* C15 CaAl2 in Fd-3m, no. 227, +3% biaxial strain in the (001) plane: PBEsol density of states within about 0.2 eV of the Fermi level 0.465 states/eV per atom, energy relative to the unstrained cell 14.94 meV/atom, mean in-plane stress, positive in tension 3.572 GPa
* RbAu5 in P6/mmm, no. 191, +1.8% shear strain between [1-100] and [11-20]: r²SCAN density of states within about 0.2 eV of the Fermi level 0.211 states/eV per atom, energy relative to the unstrained cell 0.558 meV/atom, shear stress 0.427 GPa